According to DFT-PBE, a Heusler ScCu₂In(110) slab (4.5 Å thick) has a workfunction of 4.07 eV. According to DFT-PBE, the (110) surface of rock-salt TiN (Fm-3m) (4.5 Å film) has a workfunction of 3.26 eV. When TiN (Fm-3m) is measured, the work function is 3.74 eV (approximate value). According to DFT-PBE, a γ-TiCu(001) slab (11.7 Å thick) has a workfunction of 4.19 eV. According to DFT (r2SCAN), a neutral Se vacancy (site 1 of 3) in a sheet of PdNb2S3Se3 (27-atom cell) (remark: doubtful) has a workfunction of 5.36 eV. At the DFT (r2SCAN) level, an AuAg₂(0001) slab (P3̄m1, No. 164) (21.7 Å thick) shows a workfunction of 4.54 eV. According to DFT (r2SCAN), a film with its surfaces parallel to the (001) planes of LiTiO₂ (thickness ≈ 8 Å, In substituted for the outermost Ti) has a workfunction of 3.76 eV. At the DFT-PBEsol level, a RuPt(112̄0) slab (P6̄m2, No. 187) (5.5 Å thick) shows a workfunction of 5.00 eV. According to DFT-PBEsol, a hcp Tl(112̄0) slab (6.9 Å thick) has a workfunction of 3.81 eV. Experiment gives Tl (P63/mmc) a work function of 3.95 eV. According to DFT-PBEsol, a film with its surfaces parallel to the (001) planes of TiSi₂ (thickness ≈ 8 Å, V substituted for the outermost Ti) has a workfunction of 4.13 eV. At the DFT (LDA) level, a NiBi₂(001) slab (C2/m, No. 12) (10.9 Å thick) shows a workfunction of 4.18 eV. At the rev-vdW-DF2 level, an isolated sheet of Fe₂PBr (P4mm, No. 99) (layer count 1) (remark: doubtful) shows a workfunction of 4.72 eV. At the PBE+rVV10L level, the (10-10) surface of MgAl (R-3m) (8.8 Å film) shows a workfunction of 3.82 eV. At the DFT-PBEsol level, the (010) surface of TiWAsP (Imm2) (5.0 Å film) shows a workfunction of 4.45 eV. According to WC, a hexagonal PtSn(101̄0) slab (10.7 Å thick) (remark: doubtful) has a workfunction of 4.43 eV. According to DFT (LDA), an AgInCuSn(100) slab (Pmn2₁, No. 31) (4.1 Å thick) has a workfunction of 4.55 eV. At the DFT-PBE level, a NbVC(112̄0) slab (P3m1, No. 156) (7.6 Å thick) shows a workfunction of 3.41 eV. According to DFT-PBEsol, a (001) film of WGeSi (about 12 Å thick ({110} on the underlying tetragonal axes), with Ta for the outermost Ge) has a workfunction of 4.32 eV. At the DFT-PBEsol level, a Mo₂As₂O(0001) slab (R3̄m, No. 166) (18.9 Å thick) shows a workfunction of 4.79 eV. According to DFT (r2SCAN), a NiFe(100) slab (C2/m, No. 12) (8.3 Å thick) has a workfunction of 4.86 eV. According to DFT-PBE, the (11-20) surface of TiAl (P-6m2) (5.8 Å film) has a workfunction of 3.44 eV. According to DFT (r2SCAN), the (010) surface of CoNiGeSi (Pmc21) (17.3 Å film) has a workfunction of 4.39 eV. According to DFT-PBEsol, an isolated sheet of HfTeS has a workfunction of 4.98 eV. At the DFT (r2SCAN) level, a film with its surfaces parallel to the (001) planes of Ca₂CuO₃ (around 12 Å in thickness) shows a workfunction of 2.71 eV. At the DFT-PBE level, a film with its surfaces parallel to the (112̄0) planes of Al (around 10 Å in thickness) shows a workfunction of 4.06 eV.